Computed values

- Na₄OBr₂ (No. 139): DFT (r2SCAN) max. phonon frequency 449 cm-1, maximum ωLO(Γ) 449 cm-1, mean phonon frequency 167 cm-1, ΘD from the first moment of the phonon DOS 321 K, maximum phonon gap 28 cm-1, vibrational zero-point energy 31.1 meV atom⁻¹
- K₄PbO₄ (No. 2): DFT (r2SCAN) max. phonon frequency 581 cm-1, maximum ωLO(Γ) 581 cm-1, mean phonon frequency 209 cm-1, ΘD from the first moment of the phonon DOS 400 K, maximum phonon gap 178 cm-1, vibrational zero-point energy 38.8 meV atom⁻¹
- SrAl12O19 (P63mc): DFT (r2SCAN) max. phonon frequency 914 cm-1, maximum ωLO(Γ) 914 cm-1, mean phonon frequency 483 cm-1, ΘD from the first moment of the phonon DOS 927 K, maximum phonon gap 18 cm-1, vibrational zero-point energy 89.8 meV atom⁻¹
- Cu2Sb-type MnAlGe: DFT (r2SCAN) max. phonon frequency 376 cm-1, mean phonon frequency 216 cm-1, ΘD from the first moment of the phonon DOS 415 K, maximum phonon gap 28 cm-1, vibrational zero-point energy 40.2 meV atom⁻¹, specific heat cv at 298 K 0.439 J/g·K
- Co₃MnO₈ (No. 186): r2SCAN+U max. phonon frequency 738 cm-1, mean phonon frequency 453 cm-1, ΘD from the first moment of the phonon DOS 869 K, maximum phonon gap 0 cm-1, vibrational zero-point energy 84.3 meV atom⁻¹, specific heat cv at 298 K 0.560 J/g·K
- C8H10Mn3N8O10 (P21/c): r2SCAN+rVV10 max. phonon frequency 3533 cm-1, maximum ωLO(Γ) 3533 cm-1, mean phonon frequency 906 cm-1, ΘD from the first moment of the phonon DOS 1737 K, maximum phonon gap 1538 cm-1, vibrational zero-point energy 168.4 meV atom⁻¹
- BaC₄O₄ (No. 140): DFT (r2SCAN) max. phonon frequency 1821 cm-1, mean phonon frequency 622 cm-1, ΘD from the first moment of the phonon DOS 1193 K, maximum phonon gap 370 cm-1, vibrational zero-point energy 115.6 meV atom⁻¹, specific heat cv at 298 K 0.527 J/g·K
- Ba3SrRe2O9 (P63/m): DFT (r2SCAN) (remark: may be too low, without LO-TO splitting) max. phonon frequency 803 cm-1
- Hf₂ZrPt₄Sb₄ (No. 121): DFT (r2SCAN) max. phonon frequency 224 cm-1, maximum ωLO(Γ) 224 cm-1, mean phonon frequency 137 cm-1, ΘD from the first moment of the phonon DOS 263 K, maximum phonon gap 10 cm-1, vibrational zero-point energy 25.5 meV atom⁻¹
- BaSrMgSi₂O₇ (No. 4): DFT (r2SCAN) max. phonon frequency 1064 cm-1, maximum ωLO(Γ) 1064 cm-1, mean phonon frequency 423 cm-1, ΘD from the first moment of the phonon DOS 812 K, maximum phonon gap 172 cm-1, vibrational zero-point energy 78.7 meV atom⁻¹
- ZrRuSb (No. 216): DFT (r2SCAN) max. phonon frequency 208 cm-1, mean phonon frequency 139 cm-1, ΘD from the first moment of the phonon DOS 266 K, maximum phonon gap 0 cm-1, vibrational zero-point energy 25.8 meV atom⁻¹, specific heat cv at 298 K 0.229 J/g·K
- CsAuTe (No. 51): r2SCAN+rVV10 max. phonon frequency 205 cm-1, maximum ωLO(Γ) 205 cm-1, mean phonon frequency 75 cm-1, ΘD from the first moment of the phonon DOS 143 K, maximum phonon gap 26 cm-1, vibrational zero-point energy 13.9 meV atom⁻¹